perovskite (SrZrO3)_8 cell with Mg occupying 1 and Nb occupying 2 of the Zr positions, lowest-energy configuration found, zero stress, space group P-1, pseudocubic axes with a ≤ b ≤ c; PBEsol on r²SCAN+rVV10 geometries (remark: not checked against measurements); mean Z*_aa(O) -2.79 e; average Born effective charge of O along the b axis -2.76 e; mean Born effective charge Z*_cc of O -2.77 e
anatase TiO2 with 1 Zn for Ti and 2 F for O in 16 formula units, lowest arrangement found, stress-free, space group P-4m2, the ideal anatase cell's axes a ≤ b; PBEsol on r²SCAN+rVV10 geometries (remark: not checked against measurements); mean Z*_aa(O) -3.07 e; average Born effective charge of O along the b axis -3.07 e; mean Born effective charge Z*_cc of O -2.85 e; mean Z*_aa(F) -2.18 e; average Born effective charge of F along the b axis -2.18 e; mean Born effective charge Z*_cc of F -1.10 e
perovskite-phase GdScO3, P21/c phase, (111) film, biaxial strain of -2%, a ≤ b ≤ c in pseudocubic notation; PBEsol on r²SCAN+rVV10 geometries (remark: not checked against measurements); mean Z*_aa(O) -2.50 e; average Born effective charge of O along the b axis -2.71 e; mean Born effective charge Z*_cc of O -2.71 e